DFT results

Crystal; Space group; System; Functional; Remark; Result
cubic LiPtGa2; Fm-3m, cubic; Zn atom occupying a Ga lattice site, on 1 of 16 sublattice sites; DFT (PBE); -; density of states N(E) averaged over approximately EF ± 0.4 eV 0.228 states/eV per atom
HfZr2N3; P-3m1; C substituting for N (next to 6 Zr), 8.33% C; DFT (PBEsol); -; density of states N(E) averaged over approximately EF ± 0.4 eV 0.300 states/eV per atom
rhombohedral ordered In0.5Ga0.5Te; R-3m, rhombohedral; neutral Te antisite on the In site, periodic cell with 28 atoms; r2SCAN meta-GGA; -; density of states N(E) averaged over approximately EF ± 0.4 eV 0.406 states/eV per atom
Ag3Cu4Al3; P3m1; -; RPBE; -; density of states N(E) averaged over approximately EF ± 0.4 eV 0.250 states/eV per atom
monoclinic Li3CoN2; C2/c, monoclinic; -; DFT (PBE); -; "density of states N(E) averaged over approximately EF ± 0.4 eV 0.384 states/eV per atom; spin polarization P close to the Fermi level 5.91 %; max. atomic spin moment ms 0.208 μ_B"
rhombohedral PdAu; R-3m, rhombohedral; Ag atom occupying an Au lattice site, +0.8% (0001) biaxial strain ({111} of the parent cubic lattice), 1 out of 16 replaced; revPBE; doubtful; density of states N(E) averaged over approximately EF ± 0.4 eV 0.612 states/eV per atom
Mg2LaNi; Cmcm; Pd substituting for Ni, 16.7% Pd; DFT (PBEsol); -; density of states N(E) averaged over approximately EF ± 0.4 eV 0.604 states/eV per atom
orthorhombic Ti2CN; Pmmm, orthorhombic; -; rSCAN; -; density of states N(E) averaged over approximately EF ± 0.4 eV 0.303 states/eV per atom